r2SCAN gives Na(NH3)NH2 (Pmn21, orthorhombic) a net magnetic moment of 0.0 μB per atom.